Computed values

CsHgSbSe₃ (Cmc2₁) was studied in HSEsol, where its volume equals 31.4 Å³/atom.
Within HSE06, Sn2P2Se6 (P21/c) is found to have a calculated least direct gap of 1.88 eV. Experimentally, Sn2P2Se6 (P21/c) has a band gap of 1.73 eV (single crystal).
Within r2SCAN, La₄Sn₂Sb (I-42d) is found to have a volume of 33.7 Å³/atom.
Within HSE06, as a correction to r2SCAN+rVV10, the (100) surface of Na2SnSe3 (P21/c) is found to have an ionisation energy by HSE06 at the most stable face of 5.10 eV and an electron affinity by HSE06 of 2.72 eV.
Cu₂ZnSiSe₂S₂ (C2) was studied in r2SCAN, where its volume equals 19.4 Å³/atom.
Within r2SCANh, BiGa₂₈Al₃O₄₈ (P1) is found to have a volume of 10.5 Å³/atom.
Within r2SCAN, W₂O₃(PO₄)₂ (Pnma) is found to have a volume of 13.2 Å³/atom.
Within r2SCAN, Ba₅Y₈Zn₄O₂₁ (I4/m) is found to have a formation energy of -3.15 eV/atom.
Y₂ReC₂ (Pnma) was studied in r2SCAN+rVV10, where its volume equals 16.5 Å³/atom.
The (100) face of Cs₂MnS₂ (Ibam) was studied in r2SCAN, where its surface energy equals 0.21 J/m2.
Lu (P63/mmc) was studied in r2SCAN+rVV10, where its formation energy equals 0.00 eV/atom.
The (110) surface of A15 Mo3Os (Pm-3n) was studied in r2SCAN+rVV10, where its surface energy equals 3.57 J/m2.